| compound | space group | system | method | remark | result | measured |
|---|---|---|---|---|---|---|
| Bi3 Sb1 Se2 Te4 | - | two-dimensional (2D) nanosheet | GGA-PBEsol | doubtful | ionisation energy 5.26 eV | - |
| Ni2CuTe4 | Fd-3m | - | GGA-PBEsol | - | mean density of states in a window of roughly ±0.4 eV centred on E_F 0.633 states/eV per atom | - |
| Hf1 S1 Se3 Ta1 | No. 8 | two-dimensional (2D) nanosheet, 1-layer | PBE+D3(BJ) | - | E_f -1.01 eV per atom | - |
| Pb2 S1 Se1(0 1 0) surface | No. 12 | 10.5 Å slab | PET-OMAD-S (machine-learned potential) | - | surface energy per unit area 0.52 J m⁻² | - |
| Ir1 Si1 Ti1(0 1 0) surface | No. 62 | 5.8 Å slab | LDA | - | work function Φ 4.53 eV | - |
| rock-salt PbSe(0 0 1) surface | - | 12.2 Å slab | RPBE | - | ionisation energy 4.26 eV | - |
| Al1 In2 N4 Sc1 | No. 65 | - | revPBE | doubtful: it includes the strain energy of another functional's geometry | E_f -0.30 eV per atom | - |
| Al2 Ge2 Sr1 Zr1(0 1 0) surface | No. 44 | 8.5 Å slab | GGA-PBE | - | mean nearest-neighbor separation 2.647 Å; film thickness (nucleus to nucleus) 7.075 Å; shortest interatomic distance 2.410 Å | - |
| Mg5 O6 Zn1 | No. 10 | Sb_Zn center, 1 of 4 replaced | GGA-PBE | - | ΔE_sub 4.97 eV | - |
| Au4 Mn1 | No. 87 | - | GGA-PBEsol | - | a-axis lattice constant 6.437 Å; unit-cell edge length c 3.947 Å; density 17.11 g cm⁻³; mean nearest-neighbor separation 2.811 Å; shortest interatomic distance 2.809 Å | a = 6.45, c = 4.03 Å (D1a), density = 16.7 g/cm³ (ordered tetragonal) |
| HfSn3O8 | Pmmm | Pd substituting for Sn (site 2 of 3), 1 in 6 | GGA-PBE | doubtful: it includes the strain energy of another functional's geometry | ΔE_sub 3.81 eV | - |
| Pt1 S4 Sn1 | No. 10 | two-dimensional (2D) nanosheet, 2 layers thick | LDA | - | EA 5.14 eV | - |
| Nb1 Se4 W1 | No. 187 | - | rev-vdW-DF2 | - | mean density of states in a window of roughly ±0.4 eV centred on E_F 0.429 states/eV per atom | - |
| Ga1 P1 | No. 166 | neutral Li_i center, supercell size: 28 atoms, chemical potential limit: Ga-rich | r²SCAN | doubtful: it includes the strain energy of another functional's geometry | formation enthalpy 0.51 eV | - |
| Cd2 Hf1 O6 Zr1 | No. 146 | - | GGA-PBE | - | volume per atom 13.6 A^3/atom | - |
| Bi2 Sb2 Se3 Te3 | No. 8 | two-dimensional (2D) nanosheet, 1-layer | r2SCAN+D3(BJ)-ATM | - | E_f -0.19 eV per atom | - |